amorphous Si3N4 with 4.3 NH2 and 4.3 NH per nm², band of the symmetric N-H stretch of hydrogen-bonded NH2 bonded to Si (one mode per cell) at the reacting site after the step N-H* + HfCl4 → N-HfCl3* + HCl, 1.2 nm² cell
functional: rev-vdW-DF2
remark: such values missed their lab check in r2SCAN+rVV10; one small patch, and a learned potential made the glass; the product may have lower forms
harmonic vibrational frequency: 3375 cm-1